DFT results

Compound & Space group & Case & Theory & Result \\
\hline
Pt$_{4}$Pd$_{3}$Al & No. 139 & neutral Pd monovacancy (next to 4 Al and 8 Pt), 32-atom cell, from the pure elements & PET-OMat-S (machine-learned potential) & defect formation energy 0.91 eV \\
Pd$_{6}$NiCu & No. 123 & Al-on-Ni substitution, 1 in 4 & PET-OMat-S (machine-learned potential) & energy of substitution -2.54 eV \\
Sb4STe5 & Cm & sheet, 1 layer & HSE06+D3 & calculated energy band gap 1.03 eV \\
Ba2CaF6 & Immm & (010) surface, 11.9 Å film & r²SCAN & conduction band minimum below the vacuum level 2.73 eV \\